- tetragonal AuRhTa [I4mm]: mBEEF (remark: doubtful: it includes the strain energy of another functional's geometry) ΔE$_f$ -0.42 eV/atom
- Na2ZnFeF6 [C2/m], 1 + 1 superlattice: r²SCAN (remark: doubtful: it includes the strain energy of another functional's geometry) ΔE$_f$ -2.66 eV/atom
- orthorhombic ordered Sn$_{0.5}$Ge$_{0.5}$O$_2$ [Cmmm]: LDA (remark: doubtful: it includes the strain energy of another functional's geometry) ΔE$_f$ -1.85 eV/atom
- monoclinic ordered NbAl$_{0.5}$Ga$_{0.5}$ [P2/c], (2,2) superlattice: r²SCAN ΔE$_f$ -0.35 eV/atom